First-principles data

According to DFT-PBEsol, the (110) surface plane of NaCl-type cadmium monosulfide (17.2-Å-thick slab) has a surface energy of 0.73 J/m². At the DFT-PBEsol level, the (001) surface plane of NiRuSi₂ in #4 (9.1-Å-thick slab) shows a surface energy of 2.14 J/m². At the SevenNet-0 (machine-learned potential) level, the (11-20) surface plane of Al₃CuPt in #156 (8.4-Å-thick slab) shows a surface energy of 0.93 J/m². According to DFT-PBEsol, the (11-20) surface plane of ZnCuSe₂ in #160 (5.8-Å-thick slab) has a surface energy of 0.55 J/m².